{"compound": "As dangling bond (backed by two Ga) with added NH2 near the interface of Al2O3 on As-terminated GaAs(001)", "system": "0.7 Å beneath the top (001) surface of GaAs, As-terminated, in contact with Al2O3, interface 1", "method": "DFT (r2SCAN)", "remark": "one site in one model; shallow levels aren't counted; a lower structure may be missing; the passivant also bonds to other atoms; a nearby site is lower; a lower state of another sort isn't counted", "stable charge from the valence band maximum to the conduction band minimum of GaAs [e]": 0.00}